BaMg2F6 (space group P4/mmm) / HSE06 / calculated band gap E_g 9.39 eV
scandium titanium germanide ScTiGe (space group I4/mmm), spin-paired calculation / r²SCAN / volume per atom 18.5 Å3/atom